Calculated properties

formula; space group; system; method; calculated largest gap near E_F [eV]; calculated energy gap between occupied and unoccupied states [eV]
In5GaPSb5; Cm; neutral vacancy on the antimony sublattice (V_Sb) (site 2 of 5), 36-atom cell; HSE06; 0.474; 0.000